Calculated properties

Compound, Space group, Method, Bulk modulus [GPa]
TaZrCrMo3, R3m, HISS, 238
tetragonal Pt2Ru4WTa, No. 139, HSE06 hybrid DFT, 334
Pb2GeSn, Pmm2, HSE06 hybrid DFT, 38
Y6In2O, Fm-3m, DFT (PBEsol), 67